DFT results

S substituting for Ni at the Σ5 (210)[001] symmetric tilt grain boundary in NiAl with the CsCl structure, solute on the Ni site 0.3 Å away from the interface plane, boundary area of 0.73 nm² per solute atom by DFT (r2SCAN) (remark: not checked against measurements) → solute segregation energy, referenced to a substitutional site in bulk NiAl (negative values favour segregation) -1.49 eV
AsH$_{3}$ adsorbed on a bare TiSi$_{2}$ (C54) (001) slab, molecularly adsorbed at 0.64 per nm² by r2SCAN+rVV10 (remark: the thin slab distorts; the surface is metastable, as it has a lower form; at best metastable, as a reacted form is lower in r2SCAN+rVV10) → distortion energy of the surface on adsorption 0.01 eV, E$_{def}$(adsorbate) 0.04 eV, interaction energy (E$_{int}$) of the distorted fragments, adsorbate and surface -1.01 eV, change in nonlocal dispersion energy on adsorption -0.20 eV, zero-point vibrational energy difference upon adsorption 0.06 eV, highest adsorbate harmonic frequency 2219 cm-1
bare Mo(110), surface Mo atom (bonded to 10 Mo, and to Si of the adsorbate; level with the adsorbate-free surface's top heavy atom; one of 2 alike) beside the adsorbed product of the step SiMe3* → SiMe2* + Me* (earlier: SiMe3(NMe2) dissociates at its bond to NMe2), coverage 0.89 per nm² by r2SCAN ΔSCF on r2SCAN+rVV10 geometries (remark: its lab check passed, but had no case like this; the product may have lower forms) → Mo 3d5/2 XPS peak position on a Fermi-referenced binding-energy scale calibrated with one measured line 227.63 eV, ΔE$_{B}$(Mo 3d5/2) relative to the substrate line -0.26 eV, ΔBE_initial(Mo 3d5/2) vs. substrate peak -0.21 eV, ΔBE_final(Mo 3d5/2) vs. substrate peak -0.05 eV
Cl–H bond cleavage in adsorbed HCl, leaving Cl* and H*, on tetragonal WSi$_{2}$(112) with Si termination by rev-vdW-DF2 → length of the breaking Cl-H bond in the transition state 1.46 angstrom, transition-state imaginary-mode wavenumber with immobile slab atoms, sign dropped 255 cm-1, net Bader charge of the adsorbate at the transition state -0.21 e, ZPE correction to E$_{a}$,fwd -0.07 eV
gas-phase dissociative ionization e⁻ + RuEt(CO) → Ru(CO) + C2H5⁺ + 2 e⁻ by r2SCAN-D4//ωB97X-D3(BJ) (remark: not checked against measurements) → thermochemical onset at 0 K 10.66 eV
Al(CH3CH(CH2)CH3)I2 adsorbed on Al-terminated θ-CuAl2(001) by optB88-vdW//rev-vdW-DF2 (remark: the same calculation in rev-vdW-DF2 missed its lab check) → adsorption energy, with more negative values meaning stronger binding -2.24 eV, ΔE$_{f}$ [Al(s), CH$_{4}$(g), HI(g), H$_{2}$(g) reference] -1.86 eV
gas-phase reaction Ti(C5Me5)(NMe2)3 → Ti(C5Me5)H(NMe2)2 + MeN=CH2 by r2SCAN-D4//PBE0-D3(BJ) (remark: not checked against measurements) → Δ‡H at 298 K (one step) 202.8 kJ mol⁻¹
surface decomposition of Ru(C$_{2}$H$_{5}$)* to Ru* + C$_{2}$H$_{5}$* over Ru(10$\bar{1}$1) by harmonic transition-state theory on RPBE//rev-vdW-DF2 (remark: an earlier saddle may be higher) → log10 of the forward rate coefficient in s⁻¹ at 200 °C 3.3, log10 of the forward rate coefficient in s⁻¹ at 300 °C 4.8, log10 of the forward rate coefficient in s⁻¹ at 400 °C 5.8, log10 of the reverse rate constant in s⁻¹ at 300 °C, per site at unit coverages 9.4
ionizing collision of an electron with a free SiHF$_{2}$ molecule producing SiHF + F⁺ + 2e by PBE0-D3(BJ)//ωB97X-D3(BJ) (remark: not checked against measurements) → thermochemical onset at 0 K 22.66 eV
monoclinic hafnium oxide (P2$_{1}$/c), $\mathrm{S_{O}}$, O site with Hf coordination number 3 and average bond distance 2.08 Å, supercell moment 0 μB for charge 0, 1 μB for charge -1 by HISS (remark: from an extrapolated curve; such barriers missed their lab check, and real ones can be far lower) → classical barrier to electron trapping by the defect in charge state 0, from configuration-coordinate curves 0.11 eV, activation barrier for capture of an electron at charge 0, Marcus model 0.13 eV
a-In-Zn-O (cation ratio In:Zn = 2:1), Zn atom (bonded to 4 O; 3.43 Å from the defect) at an O vacancy holding one H (charge +1; as H on metal; the missing O was bonded to 2 In and 2 Zn; nearest metals In at 2.1 Å, Zn at 2.2 Å, Zn at 2.6 Å, In at 2.6 Å and Zn at 3.3 Å) by DFT (r2SCAN) (remark: such values missed their lab check; a learned potential made the glass) → electric quadrupole interaction constant C_Q(⁶⁷Zn) -24.9 MHz, electric field gradient asymmetry parameter 0.34
the gas-phase dissociation ZnMe(NEt2)⁻ → ZnMe⁻ + NEt2 by ωB97M-V//ωB97X-D3(BJ) (remark: not checked against measurements; the ion is at best metastable) → fragmentation energy at 0 K 1.79 eV
gas-phase reaction InF2 → InF + F by a collision-limit estimate on PBE0-D3(BJ) (remark: not checked against measurements) → log₁₀ of the upper-bound high-pressure-limit rate coefficient in s⁻¹ at 200 °C -12.1, log₁₀ of the upper-bound high-pressure-limit rate coefficient in s⁻¹ at 300 °C -7.3, log₁₀ of the upper-bound high-pressure-limit rate coefficient in s⁻¹ at 400 °C -3.9
GaN (gallium nitride), $\mathrm{Li_{Ga}}$, spin magnetic moments of 1 and 0 μB in charge states -1 and -2, respectively by DD-r2SCAN (remark: such values missed their lab check) → reorganisation energy λ for q = -1, starting at the q = -2 equilibrium geometry 0.66 eV, HR factor, q = -1, starting at the q = -2 geometry 15, 1D effective phonon energy ħΩ, charge -1, -1/-2 CCD 37 meV, reorganisation energy λ for q = -2, starting at the q = -1 equilibrium geometry 0.83 eV, HR factor, q = -2, starting at the q = -1 geometry 17, 1D effective phonon energy ħΩ, charge -2, -1/-2 CCD 45 meV
gas-phase reaction Pt(C5Me5)Me3 → PtMe3 + C5Me5 by ωB97M(2)//PBE0-D3(BJ) (remark: not checked against measurements; far from the other functionals) → enthalpy of bond dissociation at 298 K 356.0 kJ mol⁻¹
bare, unpassivated ($\bar{1}$11) surface of the monoclinic polymorph of ZrO$_{2}$, Si atom (in C3H10NSi; bonded to N and 3 C) of reacted SiMe3(NHSiMe3) (split into C3H9Si (on O) and C3H10NSi (on Zr)), adsorbate coverage of 0.75 per nm² by r2SCAN+rVV10 (remark: other products may be lower) → bond length d(Si-N) 1.76 angstrom, d$_{min}$(Si–C) 1.87 angstrom, longest Si–C bond 1.88 angstrom, vertical distance above the highest heavy atom of the adsorbate-free surface 2.0 angstrom
amorphous In-Ga-Zn oxide (In:Ga:Zn = 2:2:1), O atom (bonded to 3 In and 1 Ga; to 2 In and 1 Ga without the defect; 2.68 Å from the defect) at interstitial H (charge -1; as H on metal; nearest metals Ga at 1.6 Å, In at 2.7 Å, Zn at 2.8 Å, In at 3.1 Å and Ga at 3.5 Å) by DFT (r2SCAN) (remark: not checked against measurements; a learned potential made the glass; usually not the lowest form at this charge; includes a lasting rearrangement of the glass; without the cell's charged background, about 0.2 eV higher per unit of positive charge; with the core hole its sign may differ) → O 1s binding energy shift without final-state effects, relative to the O average in the defect-free film -0.30 eV, ΔE$_{B}$(O 1s, initial state) with respect to the same site in the defect-free cell -0.26 eV
an extra N atom in amorphous Ru50Ta50, mean over cells by DFT (r2SCAN) (remark: not checked against measurements; a learned potential made the glass) → zero-point correction to the solution energy at the most stable site (from N2 gas) 0.02 eV, zero-point correction to the activation energy of permeation (from N2 gas) 0.00 eV, zero-point correction to the activation energy of diffusion -0.02 eV
added oxygen atom in amorphous Ta$_{50}$C$_{25}$N$_{25}$, ensemble average over cells, no zero-point contribution by PBEsol on rescaled r2SCAN geometries (remark: not checked against measurements; a saddle's energy may be too low, if the glass itself settled; for H in metallic glasses such barriers are mostly above the measured ones; a learned potential made the glass) → permeation activation energy E$_{P}$ per atom relative to O$_{2}$ gas in its triplet state -1.39 eV
Ca-Zr co-doped wurtzite AlN with 25% Ca and 25% Zr on the cation sites, zero external stress, single Al$_{24}$Ca$_{12}$Zr$_{12}$N$_{48}$ SQS cell, concerted ferroelectric switching via layered hexagonal geometry by r2SCAN+rVV10 (remark: not checked against measurements) → activation barrier for ferroelectric switching 108.4 meV per formula unit, relative energy of the reversed state (initial state = 0, dopants not redistributed) -7.3 meV per formula unit, P$_{s}$ along c (ΔP/2) 91.6 μC/cm2
Ruddlesden-Popper Sr2TiO4 with 1 Pb for Sr in 4 formula units, stress-free, space group Cm by DFT (PBEsol) (remark: not checked against measurements) → lowest zone-center optical phonon frequency of the 28-atom cell without LO-TO splitting 63 cm-1, highest zone-centre optical phonon frequency in the 28-atom cell without LO-TO splitting 810 cm-1
AlH(CH$_{3}$)$_{2}$···Si(CH$_{3}$)(NH$_{2}$)$_{3}$ product complex formed from Al(CH$_{3}$)$_{3}$ and SiH(NH$_{2}$)$_{3}$ in the gas phase, singlet; second reactant: a molecular model of a hydride on nitride; surface modeled: silicon nitride by ωB97X-D3(BJ) → scissile Al–C bond distance 3.65 angstrom, bond order (Mayer) of the Al–C bond broken on going from reactants to products 0.00, scissile Si–H bond distance 3.14 angstrom, bond order (Mayer) of the Si–H bond broken on going from reactants to products 0.03, d(Al–H) for the bond formed by the reaction 1.62 angstrom, Al–H Mayer BO (bond made in the reaction) 0.89
Mg-Sn co-doped wurtzite AlN with 12.5% Mg and 12.5% Sn on the cation sites, stress-free, Al$_{36}$Mg$_{6}$Sn$_{6}$N$_{48}$ SQS supercell, one configuration by r2SCAN+rVV10 (remark: this method missed its lab check) → squared thickness-mode coupling factor k_t² 8.5 %
bare NiSi(010), in the setting Pnma, whose b is the shortest axis, surface Si atom (bonded to 4 Ni and Si, and to F of the adsorbate; 0.1 Å above the adsorbate-free surface's top heavy atom) beside reacted SiMe3F (split into C3H9Si (on Si) and F (on Si)), coverage 0.89 per nm² by r2SCAN on r2SCAN+rVV10 geometries (remark: the thin slab distorts; the surface is metastable, as it has a lower form; other products may be lower) → ground-state q$_{Bader}$(Si) 1.04 e, net Bader charge of the core-ionized silicon atom, core-hole charge included 0.38 e